Computed values

When S on Si's site in diamond cubic Si in Fd-3m is calculated with r2SCAN with HSE06 band edges (remark: unreliable, as a larger cell changes the relaxation energy greatly), the lattice relaxation energy for electron capture by the +2 charge state is 0.09 eV.
When Mn on C's site in C in Fd-3m (net spin 2 μB at charge +1 and 1 μB at charge 0) is calculated with HSE (remark: such values missed their lab check), the ΔE_rel at q = +1, initial geometry q = 0 is 0.06 eV, the Huang–Rhys factor S for relaxation in charge state +1 from the geometry of charge state 0 is 0.50, the effective vibrational energy ħΩ of the charge +1 state along the +1/0 configuration coordinate is 111 meV, the ΔE_rel at q = 0, initial geometry q = +1 is 0.06 eV, the Huang–Rhys factor S for relaxation in charge state 0 from the geometry of charge state +1 is 0.50 and the effective vibrational energy ħΩ of the charge 0 state along the +1/0 configuration coordinate is 113 meV.
We ran HSE on the V_O-Mg_Si associate in alpha-quartz O2Si (net magnetization 1 μB (q = -1), 0 μB (q = -2), metastable geometry for q = -2) (remark: such values missed their lab check) and found that its ΔE_rel at q = -1, initial geometry q = -2 is 1.66 eV, its Huang–Rhys factor S for relaxation in charge state -1 from the geometry of charge state -2 is 43, its effective vibrational energy ħΩ of the charge -1 state along the -1/-2 configuration coordinate is 33 meV, its ΔE_rel at q = -2, initial geometry q = -1 is 1.90 eV, its Huang–Rhys factor S for relaxation in charge state -2 from the geometry of charge state -1 is 38 and its effective vibrational energy ħΩ of the charge -2 state along the -1/-2 configuration coordinate is 44 meV.
We ran DD-r2SCAN on the V_O-V_O associate in ordered Hf0.5Zr0.5O2 in Pc (Hf2Zr2-coordinated O site (⟨d⟩ 2.19 Å) and Hf2Zr2-coordinated O site (⟨d⟩ 2.19 Å), net magnetization 1 μB at charge -1, 0 μB at charge -2, charge -2 in a metastable form) (remark: one charge is never the lowest (negative U); such values missed their lab check) and found that its ΔE_rel at q = -1, initial geometry q = -2 is 0.66 eV, its Huang–Rhys factor S for relaxation in charge state -1 from the geometry of charge state -2 is 17, its effective vibrational energy ħΩ of the charge -1 state along the -1/-2 configuration coordinate is 28 meV, its ΔE_rel at q = -2, initial geometry q = -1 is 0.64 eV, its Huang–Rhys factor S for relaxation in charge state -2 from the geometry of charge state -1 is 16 and its effective vibrational energy ħΩ of the charge -2 state along the -1/-2 configuration coordinate is 28 meV.
When the V_O-C_O associate in β-Ga2O3 (O sites: CN = 4 to Ga, d_avg = 2.01 Å, and CN = 3 to Ga, d_avg = 1.87 Å, M = 0 μB (q = +2), 1 μB (q = +1), metastable at q = +1) is calculated with HISS (remark: one charge is never the lowest (negative U); such values missed their lab check), the ΔE_rel at q = +2, initial geometry q = +1 is 2.47 eV.
We ran HISS on the O_i-Hf_Si associate in beta-N4Si3 (spin-polarized, total moment 0 μB at charge state 0 and 1 μB at charge state -1) (remark: a lower electronic state was found; one charge is never the lowest (negative U); such values missed their lab check) and found that its ΔE_rel at q = 0, initial geometry q = -1 is 3.17 eV and its ΔE_rel at q = -1, initial geometry q = 0 is 2.96 eV.
We ran DD-r2SCAN on a Hg_Al center in α-Al2O3 (spin-polarized, total moment 1 μB at charge state -2 and 0 μB at charge state -3) (remark: such values missed their lab check) and found that its ΔE_rel at q = -2, initial geometry q = -3 is 1.48 eV, its Huang–Rhys factor S for relaxation in charge state -2 from the geometry of charge state -3 is 29, its effective vibrational energy ħΩ of the charge -2 state along the -2/-3 configuration coordinate is 42 meV, its ΔE_rel at q = -3, initial geometry q = -2 is 1.40 eV, its Huang–Rhys factor S for relaxation in charge state -3 from the geometry of charge state -2 is 29 and its effective vibrational energy ħΩ of the charge -3 state along the -2/-3 configuration coordinate is 40 meV.